Calculated properties

Calculations on the ledge along [1-10] on the (110)-oriented surface of cubic rhodium (space group Fm-3m) (no reconstruction, monolayer-high, from the (5 5 -1) vicinal surface with 9.4 Å wide terraces) with r²SCAN+rVV10 on rescaled PBEsol geometries (remark: run without spin, though a magnetic state lies lower; rough, as it depends on the slab's thickness; such dipoles came out smaller than the few measured ones) yield a step-edge dipole p_step per unit cell along the step (positive if the work function drops) of -0.060 D.
Calculations on the close-packed ledge of type A, with a fourfold microfacet, on (111)-oriented surfaces of cubic nickel (space group Fm-3m) (no reconstruction, monolayer-high, from the (557) vicinal surface with 12.0 Å wide terraces) with GGA-PBEsol (remark: such dipoles came out smaller than the few measured ones) yield a step-edge dipole p_step per unit cell along the step (positive if the work function drops) of 0.135 D.
Calculations on the ledge along [011] on the (100)-oriented surface of cubic platinum (space group Fm-3m) (no reconstruction, monolayer-high, from the (11 -1 1) vicinal surface with 15.2 Å wide terraces) with r²SCAN+rVV10 on rescaled PBEsol geometries (remark: rough, as it depends on the slab's thickness; such dipoles came out smaller than the few measured ones) yield a step-edge dipole p_step per unit cell along the step (positive if the work function drops) of 0.066 D.